- interstitial C near the interface of SiO2 on 4H-SiC(1-100), 0.6 Å into the amorphous SiO2 from interface 2, bonded to 1 O + 1 Si at charge +2, bonded to 3 Si at charge -2: TASK (remark: one site in one model; the same calculation in HSE06 missed its lab check) (+1/0) charge transition level above the VBM of 4H-SiC 0.51 eV
- V_O decorated with 2 H near the interface between Al₂O₃ and the (0001) face of 4H-SiC, depth 0.8 Å from interface 1 into amorphous Al₂O₃, 4H-SiC Si face (0001): r2SCAN (remark: one site in one model; one charge is only metastable; the passivant doesn't stay bonded at the defect; the same calculation in HSE06 missed its lab check) (+4/+2) charge transition level above the VBM of 4H-SiC -0.54 eV, (+3/+2) charge transition level above the VBM of 4H-SiC -1.35 eV